Calculated properties

Calculations on SnSi3Ge4 (space group P-4m2) (-0.8% uniaxial strain along [001]) with r2SCAN meta-GGA yield a theoretical minimum direct band gap of 0.466 eV.